Computed values

Task: estimate the PBEsol result for the band of the bend of CH bonded to two C and Hf (mixed with the C-C stretch of CH bonded to two C and Hf; the 2nd highest in wavenumber of 7 such; 2 modes per cell) at the reacting site after the step O-H* + Hf(MeCp)2Me(OMe) → O-Hf(MeCp)Me(OMe)* + MeCpH on α-cristobalite SiO2(101) with 4.9 single silanols per nm² (1.6 nm² cell) (remark: such values missed their lab check in r2SCAN+rVV10; the product may have lower forms).
Answer: harmonic wavenumber (intensity-weighted mean) 1225 cm-1